Computed values

[MACE-MPA-0 (machine-learned potential)] FeSi-type RhSn (001) surface, 10.2 Å thick film: E_surf = 0.92 J/m²